DFT results

GeNa2O6U (space group P4_2/m, No. 84)
functional: DFT (r2SCAN)
formation energy from the elements: -2.54 eV per atom

Ac3WO6Cl3 (space group P63/m)
functional: DFT (r2SCAN)
formation energy from the elements: -3.26 eV per atom

AgBr4Pu (space group C2/m, No. 12)
functional: r2SCAN+rVV10
formation energy from the elements: -1.39 eV per atom

Tl2CuI2F2 (space group P-1)
functional: r2SCAN+U+rVV10
formation energy from the elements: -1.20 eV per atom

AlSr2Zn2 (space group C2/m, No. 12)
functional: DFT (r2SCAN)
formation energy from the elements: -0.24 eV per atom

Ag2AlBaSe4 (space group I222, No. 23)
functional: r2SCAN+rVV10
formation energy from the elements: -1.00 eV per atom

Fe2Zr5 (space group C2/c, No. 15)
functional: DFT (r2SCAN)
formation energy from the elements: 0.05 eV per atom

TiOsSi (space group Ima2)
functional: DFT (r2SCAN)
formation energy from the elements: -0.84 eV per atom